Simulation summary

| compound | space group | system | functional | result |
|---|---|---|---|---|
| PdAuSn8 | C222 | +2% biaxial strain in the (001) plane | MACE-MPA-0 (machine-learned potential) | volume 25.9 Å^3/atom |
| Si6TiWZr | P2 | +1.5% equibiaxial strain in (001), other strain components zero | DFT (r2SCAN) | mean nearest-neighbour distance 2.583 angstrom; smallest first-neighbour distance of tungsten 2.597 angstrom; distance from tungsten to the furthest atom in its first coordination sphere 2.823 angstrom |
| S2Te2WZr | P-6m2 | - | r2SCAN+rVV10 | mean density of states in a window of roughly ±0.2 eV centred on EF 0.559 states/eV per atom; Voigt–Reuss–Hill shear modulus 8.75 GPa; Hill Young's modulus EH 24.52 GPa; elastic stiffness c11 81.88 GPa; elastic stiffness c12 77.94 GPa; elastic stiffness c13 13.60 GPa |
| Hf2Zr3O10 | I4/mmm | +0.75% biaxial strain in the (001) plane | DFT (PBE) | volume 11.2 Å^3/atom |